Calculated properties

crystal  space group  system  method  remark  top optical phonon [cm⁻¹]
KRbLiVTe<sub>4</sub>  I-4, tetragonal  -  GGA-PBEsol  without LO-TO splitting  322
Zr6CuP2  P-62m  -  PET-OMat-S (machine-learned potential)  without LO-TO splitting  286
ordered AlAs<sub>0.4</sub>Sb<sub>0.6</sub>  I-4m2, tetragonal  (001) plane strained biaxially by -1%  GGA-PBEsol  without LO-TO splitting  358
MgCd2HgS4  I-42m  +1% biaxial strain in the (001) plane  r²SCAN  without LO-TO splitting  338
CoIr3Sb4S4  R3  -  GGA-PBEsol  without LO-TO splitting  367
Cs<sub>2</sub>MgI<sub>2</sub>Cl<sub>2</sub>  I4/mmm, tetragonal  -2.25% strain along [100], no Poisson relaxation  GGA-PBEsol  without LO-TO splitting  212
B4 MgSe  -  -  PET-OMat-S (machine-learned potential)  without LO-TO splitting  283
HgZn<sub>3</sub>STe<sub>3</sub>  P3m1, trigonal  (10-10) plane strained biaxially by +1.6%  r²SCAN  without LO-TO splitting  296
TaMo<sub>7</sub>  Cmmm, orthorhombic  -  GGA-PBEsol  without LO-TO splitting  267
Pt<sub>3</sub>Rh  Pm-3m, cubic  -  optB86b-vdW  without LO-TO splitting  205
Sn2CGe  P63mc  -  PET-OMat-S (machine-learned potential)  without LO-TO splitting  481
NaK<sub>2</sub>P  Fm-3m, cubic  -  PET-MAD-S 1.6 (machine-learned potential)  without LO-TO splitting  166